Computed values

Calculations on an O atom (of a hydroxyl; neighbours Ga at 1.87 Å (which has 5 O), In at 2.10 Å (6 O); H at 0.995 Å; 1.0 Å from the defect) at interstitial H (charge +1; as a hydroxyl; nearest metals Ga at 2.3 Å, In at 2.6 Å, Ga at 2.6 Å, Zn at 2.7 Å and Ga at 2.9 Å) in amorphous-phase InGaZnO4 with HSE06 on r²SCAN geometries (remark: such values missed their lab check; a learned potential made the glass) yield a ¹⁷O quadrupole coupling constant (C_Q) of 6.13 MHz and a η_Q of 0.61.